Computed values

Within DFT (r2SCAN), a Sn_{Ir} center (12-fold site) in tetragonal Ir3Si (No. 140) (1 in 24) is found to have an electronic density of states near the Fermi level (within about 0.4 eV) of 0.467 states/eV per atom.
Within hybrid DFT (HSE06), an As_{S} center in a sheet of Cu2VS4 (1 in 16) is found to have an electronic density of states near the Fermi level (within about 0.4 eV) of 0.245 states/eV per atom.